DFT results

Nb_Si in β-Si3N4 (P63/m, #176) (1 of 18 replaced) was studied in r2SCAN, where its net spin magnetic moment per cell equals 1 μB.